Task: estimate the r²SCAN result for a (310)-oriented surface of CaFe2Ge2 (space group No. 12).
Answer: work function 3.95 eV

Task: estimate the r²SCAN result for a (331)-oriented surface of FeNi2Zn (space group No. 225).
Answer: work function 4.63 eV

Q: What does r²SCAN give for a (0001)-oriented surface of Zr3Cd2B4 (space group No. 164)?
A: The work function is 4.38 eV.

Task: estimate the r²SCAN result for a (111)-oriented surface of NaCl-type VH.
Answer: work function 4.57 eV

Q: What does r²SCAN give for a (100)-oriented surface of Co3MnO8 (space group No. 65)?
A: The work function is 7.09 eV.

Q: What does r²SCAN give for a (11-20)-oriented surface of YFe3Si2 (space group No. 191)?
A: The work function is 3.83 eV.

Q: What does r²SCAN give for the (110) surface of ScTiCo6 (space group Fm-3m)?
A: The work function is 4.21 eV.

Q: What does r²SCAN give for a (210)-oriented surface of FePdP (space group No. 62)?
A: The work function is 4.74 eV.

Task: estimate the r²SCAN result for a (201)-oriented surface of Li2Pt5Al (space group No. 55).
Answer: work function 4.75 eV

Q: What does r²SCAN give for a (010)-oriented surface of VCr3Mn (space group No. 65)?
A: The work function is 4.60 eV.

Task: estimate the r²SCAN result for a (110)-oriented surface of NbV2Mn6 (space group No. 139).
Answer: work function 4.44 eV

Q: What does r²SCAN give for a (100)-oriented surface of half-Heusler ScPdBi (space group No. 216)?
A: The work function is 3.65 eV.